With rev-vdW-DF2, we obtain for CH3CH2CH2 adsorbed on Ru(0001) a d_min(C–Ru), adsorbate C to surface Ru of 2.31 Å, a d_min(H–Ru), adsorbate H to surface Ru of 1.92 Å, a maximum C-C bond length within the adsorbate of 1.53 Å and a r(C–H) within the adsorbate of 1.17 Å.